vdW-DF-cx predicts that MoTe2 in P-3m1 has a theoretical density of 7.91 g/cc, an energy relative to competing phases of 56 meV per atom and a DOS at EF of 0.12 per eV per atom. When MoTe2 (P63/mmc) is measured, the density is 7.7 g/cm³.

r2SCAN gives trizinc diphosphide (Zn3P2) in Ia-3 a theoretical density of 4.69 g/cc and an energy relative to competing phases of 26 meV per atom. When Zn3P2 (tetragonal, P42/nmc) is measured, the density is 4.55 g/cm³ (286 K).

r2SCAN gives indium antimonate (InSbO4) in I41md a theoretical density of 6.78 g/cc, an energy relative to competing phases of 39 meV per atom and a cohesive energy (E_coh) of 4.40 eV/atom. Measurements on InSbO4 (tetragonal, P42/mnm) find a density of 6.89 g/cm³ (calculated from lattice parameters).

r2SCAN+rVV10 gives Sr2LaY2Se4I2 in R-3m a theoretical density of 5.30 g/cc, an energy relative to competing phases of 41 meV per atom, a cohesive energy (E_coh) of 4.86 eV/atom and a DOS at EF of 0.39 per eV per atom.

r2SCAN+U predicts that CaCo2O4 in Pmmn has a theoretical density of 4.93 g/cc and an energy relative to competing phases of -36 meV per atom.

r2SCAN gives BeMoTe in Cmcm a theoretical density of 7.26 g/cc, an energy relative to competing phases of 224 meV per atom, a cohesive energy (E_coh) of 4.01 eV/atom and a DOS at EF of 0.41 per eV per atom.

rev-vdW-DF2 predicts that NaSn in Cmcm has a theoretical density of 4.24 g/cc and a DOS at EF of 0.333 per eV per atom.

r2SCAN predicts that Y2H3Te in P-3m1 has a theoretical density of 5.55 g/cc, an energy relative to competing phases of 198 meV per atom, a cohesive energy (E_coh) of 3.79 eV/atom and a DOS at EF of 0.60 per eV per atom.

r2SCAN gives chalcopyrite magnesium germanium diarsenide a theoretical density of 4.16 g/cc, an energy relative to competing phases of 7 meV per atom and a cohesive energy (E_coh) of 3.19 eV/atom.

r2SCAN predicts that CaLaSiI3 in P-3m1 has a theoretical density of 4.43 g/cc, an energy relative to competing phases of 13 meV per atom, a cohesive energy (E_coh) of 3.97 eV/atom and a DOS at EF of 0.17 per eV per atom.

r2SCAN gives NiMn5N5 in P4/nmm a theoretical density of 6.46 g/cc, an energy relative to competing phases of 3 meV per atom, a cohesive energy (E_coh) of 4.60 eV/atom and a DOS at EF of 0.21 per eV per atom.

r2SCAN+rVV10 predicts that ordered Cd0.25Zn0.75Se in Pmn21 has a theoretical density of 5.44 g/cc, an energy relative to competing phases of 8 meV per atom and a cohesive energy (E_coh) of 2.94 eV/atom.

r2SCAN+rVV10 gives BaSnN2 in R-3m a theoretical density of 7.49 g/cc, an energy relative to competing phases of 262 meV per atom and a cohesive energy (E_coh) of 4.13 eV/atom.

r2SCAN+rVV10 predicts that SnBiSb2 in R3m has a theoretical density of 7.67 g/cc, a cohesive energy (E_coh) of 2.89 eV/atom and a DOS at EF of 0.466 per eV per atom.

r2SCAN+rVV10 gives ordered Hg0.2Cd0.4Zn0.4 in R-3m a theoretical density of 9.80 g/cc, an energy relative to competing phases of 119 meV per atom, a cohesive energy (E_coh) of 1.24 eV/atom and a DOS at EF of 0.29 per eV per atom.

r2SCAN predicts that Hf3Se4 in P63/m has a theoretical density of 8.30 g/cc, an energy relative to competing phases of 43 meV per atom, a cohesive energy (E_coh) of 5.55 eV/atom and a DOS at EF of 0.20 per eV per atom.